First-principles data

Task: estimate the DFT code (r²SCAN) result for ZnTe doped to 10^16.9 cm⁻³ with copper and grown at 520 °C with the anion chemical potential a fraction 1 of the way from the anion-poor to the anion-rich limit (remark: in holes, at the solubility limit).
Answer: log10 of the doping limit in cm⁻³ 20.15

Task: estimate the DFT-r2SCAN result for hexagonal Ta<sub>3</sub>VB<sub>8</sub> in P6/mmm.
Answer: enthalpy of formation -0.71 eV atom⁻¹

Task: estimate the DFT-r2SCAN result for cubic LaThMg<sub>4</sub> in F-43m.
Answer: net magnetic moment μ 0.00 μ_B/atom

Task: estimate the DFT-r2SCAN result for hexagonal SrBeSi<sub>2</sub>N<sub>4</sub> in P-62c.
Answer: enthalpy of formation -1.44 eV atom⁻¹

Task: estimate the DFT-r2SCAN result for orthorhombic YCu<sub>4</sub>Al in Cmmm.
Answer: mean atomic volume 15.1 Å3/atom

Q: What does TASK give for rock-salt NaF in Fm-3m?
A: The calculated min. direct gap minus E<sub>g</sub> (TASK mGGA) is 0.00 eV.

Task: estimate the DFT-r2SCAN result for tetragonal LuBi<sub>2</sub>O<sub>4</sub>I in P4/mmm.
Answer: mass density 8.91 g cm⁻³, energy relative to competing phases -34 meV atom⁻¹ and atomization energy per atom 4.72 eV atom⁻¹

Task: estimate the DFT code (PBE) result for Au<sub>3</sub>Pd-coated iridium (111) at 90 °C under a strain of +0.8%.
Answer: d-band center ε<sub>d</sub> -3.61 eV, min. ΔE<sub>ex</sub> with the 2nd layer 0.83 eV, M–CO stretching frequency of atop CO 414 cm⁻¹ and CO coverage θ 0.25 ML

Task: estimate the rev-vdW-DF2 result for Sr4Ti3GeO12 in Im-3m.
Answer: mean atomic volume 11.8 Å3/atom

Q: What does DFT-r2SCAN give for the (101) surface of ScRuSi in Pnma?
A: The E<sub>vac</sub> − E<sub>F</sub> is 3.49 eV.

Q: What does DFT-r2SCAN give for VFeP2 in P63/mmc?
A: The mean atomic volume is 12.9 Å3/atom.

Task: estimate the DFT-PBEsol result for hexagonal Pt<sub>2</sub>SnBi in P-6m2.
Answer: mass density 14.00 g cm⁻³ and DOS at E<sub>F</sub> 0.39 per eV per atom

Task: estimate the DFT-HSE06 result for tetragonal Cs<sub>2</sub>PtH<sub>4</sub> in P4<sub>2</sub>/mnm.
Answer: calculated minimum direct energy gap 4.51 eV

Task: estimate the VASP (PBEsol) result for a crystal of Cu<sub>2</sub>O with magnesium doping of 10^20.7 per cm³, thermally annealed at 600 °C following 1100 °C growth at anion share 0.6 under hydrogen at 10^−2 bar (remark: hydrogen from H2 or its compound with the anion, whichever gives it the lower chemical potential).
Answer: log₁₀ of the valence-band hole concentration in cm⁻³ 20.68 and acceptor level E<sub>A</sub> 0.145 eV

Q: What does r²SCAN+rVV10 give for the cubic YbPt (110) surface in Pm-3m?
A: The E<sub>vac</sub> − E<sub>F</sub> is 3.21 eV.

Task: estimate the VASP (PBEsol, Makov-Payne) result for S in Al32Ga16N48 at −1% strain.
Answer: (+/−) CTL depth -0.472 eV, effective electron correlation energy U 1.04 eV and photoionization energy 0.238 eV